DFT results

ordered Zr1.5Ti0.5CSb (P3m1) | r²SCAN | states at the Fermi level: 0.54 per eV per atom